PBEsol gives Al2GaP2As [P3m1] (P = 2 GPa) a lowest ω_opt(Γ) (< 0 if imaginary) of 64.15 cm⁻¹, an isotropic average of the lattice thermal conductivity tensor at 300 K of 38.94 W m-1 K-1, a κ_L (⊥ c, 300 K) of 43.07 W m-1 K-1, a lattice thermal conductivity parallel to c (300 K) of 30.69 W m-1 K-1 and a κ_l,avg (300 K, no isotope scattering) of 39.48 W m-1 K-1.